Calculated properties

In₂MgSSeTe₂ in Cm was studied in PBE0+SOC (remark: doubtful: it includes the strain energy of another functional's geometry), where its energy per atom referenced to the P1-ordered phase with 67% unlike pairs equals 12.62 meV atom⁻¹.

Within PET-OMat-S (machine-learned potential), AlCo₇NiTa₃ in P3m1 is found to have a G_VRH of 76.73 GPa, a Young's modulus E in the Hill approximation of 205.1 GPa, an elastic stiffness constant C11 of 355.7 GPa, an elastic stiffness constant C12 of 154.0 GPa, an elastic stiffness constant C13 of 127.4 GPa and an elastic stiffness constant C33 of 353.1 GPa.

Au₅SrZn in I-4m2 (at 10 GPa) was studied in GGA-PBEsol (remark: doubtful), where its N(E) within ~0.2 eV of EF equals 0.424 states/eV per atom.

IrTaTi₂ in P4₂/mmc was studied in r²SCAN, where its ρ_calc equals 12.08 g cm⁻³, its ⟨dNN⟩ equals 2.594 Å, its a-axis lattice constant equals 5.024 Å, its c lattice constant equals 5.108 Å and its minimum nearest-neighbour distance for Ir equals 2.810 Å.